Crystal & Space group & System & Method & Remark & Result \\
\hline
monoclinic CdAuAg$_{3}$ & P2$_{1}$/m & (1 1 2) surface plane & DFT-r2SCAN & - & surface energy 0.93 J/m2 \\
Ra2Mg16Ga & R3m & interstitial H & DFT-r2SCAN & - & binding energy of one added H atom 0.30 eV; volume that one added H atom takes up 0.3 Å³; change of the cell's net moment with one H atom added 0.00 μB \\
AgZn2InTe4 & I-42m & - & r2SCAN+rVV10 & - & density 5.83 g/cm³; energy above competing phases 10 meV/atom; cohesive energy 2.80 eV/atom \\
AlAsO3 & Pnma & - & G0W0@r2SCAN & - & computed band gap by G0W0 5.38 eV \\
tetragonal AlCu$_{2}$BTe$_{4}$ & I$\bar{4}$ & - & derived from a search for surface states (r2SCAN) & may differ on a face or cut of like energy & share of the crystal's semilocal gap that the face keeps 77 % \\
cubic MnZn$_{7}$Mg$_{24}$Te$_{32}$ & P$\bar{4}$3m & - & r2SCAN+rVV10 & the magnetic order is undecided & net magnetic moment 0.08 μB/atom \\
Pr2Zr2O7 & Fd-3m & - & DFT-r2SCAN & - & bulk modulus 174 GPa \\
orthorhombic Sn$_{2}$ZnO$_{5}$ & Cmcm & Ti-for-Sn substitution ($\mathrm{Ti_{Sn}}$) & the study of a defect (r2SCAN, against HSE06's band edges) & - & defect's formation energy in mid-gap, under the growth that favours it -0.01 eV; defect's formation energy in mid-gap on its cheapest site, under the growth that favours it -0.01 eV \\
cubic ordered InAs$_{0.25}$P$_{0.75}$ & P$\bar{4}$3m & (3 1 0) surface plane & DFT-r2SCAN & - & surface energy 0.83 J/m2 \\
tetragonal ordered Mg$_{0.25}$Cd$_{0.25}$Zn$_{0.5}$S & I$\bar{4}$2m & - & DD-RSH-CAM with spin-orbit coupling & - & computed band gap 3.96 eV \\
pyrochlore V$_{2}$Y$_{2}$O$_{7}$ & - & - & r2SCAN+U & - & volume 11.4 Å³/atom \\
NaScHfO4 & Pmc21 & - & DFT-r2SCAN & - & net magnetic moment 0.00 μB/atom \\
Cu6TiMoSe8 & P-42m & - & r2SCANh & - & net magnetic moment 0.00 μB/atom \\
rhombohedral Zr$_{4}$C$_{3}$N & R$\bar{3}$m & - & DFT-PBEsol & - & formation energy -1.20 eV/atom \\
C54 TiGe$_{2}$ & Fddd & (0 0 1) surface plane & r2SCAN+rVV10 & - & surface energy 1.88 J/m2 \\
orthorhombic Pd$_{6}$Sc$_{5}$Ca & Cmmm & - & DFT-r2SCAN & - & formation energy -0.86 eV/atom \\